First-principles data

crystal, case, method, remark, result
a-SiO2 with OH coverage of 4.1 nm⁻², "O atom (in a molecule with no bond to the surface; bonded to C; one of 3 alike) of intact adsorbed tricarbonyl(1,3-cyclohexadiene)ruthenium, adsorbed at an areal density of 0.69/nm²", r2SCAN+rVV10, "one small patch, and a learned potential made the glass; the surface is metastable, as it has a lower form", r(O-C) 1.14 Å; height above the topmost non-hydrogen atom of the adsorbate-free surface -2.9 Å
gas-phase dissociation dmae → (CH3)2NCH2CH2 + O, parent molecule: 2-dimethylaminoethoxyl radical, CCSD(T)//ωB97X-D3(BJ), not checked against measurements, "bond strength (BDE, 0 K) 3.90 eV"
CaTiO3 with the perovskite structure, "P21/c film in (111) orientation, strained -2% along both in-plane directions, a ≤ b ≤ c in the pseudocubic basis", DFT (PBEsol), the same calculation in PBEsol on the r2SCAN+rVV10 structure missed its lab check, "clamped-ion permittivity ε∞,a 6.26; ε∞ (E ∥ b) 6.25; c-axis electronic dielectric constant 6.25"
the gas-phase dissociative ionization e⁻ + SiH2(NHMe2) → SiH2⁺ + HNMe2 + 2 e⁻, -, ωB97M-V//ωB97X-D3(BJ), not checked against measurements, thermochemical threshold at 0 K 10.43 eV